{"formula": "monoclinic Cd3O2S", "sg": "Cc, No. 9", "case": "(0 1 0)-oriented surface, 5.7 Å thick", "xc": "PBEsol", "surface energy [J/m²]": 0.54}
{"formula": "monoclinic CsVSe2", "sg": "C2/c, No. 15", "xc": "SevenNet-l3i5 (machine-learned potential)", "remark": "without LO-TO splitting", "top optical phonon [cm⁻¹]": 321}